Simulation summary

[DFT-PBEsol] WMoO6 (space group P4/mmm, tetragonal): cell volume per atom = 13.7 Å³/atom
[PET-OMAD-S (machine-learned potential)] CuPt-ordered In2AsSb: cell volume per atom = 31.4 Å³/atom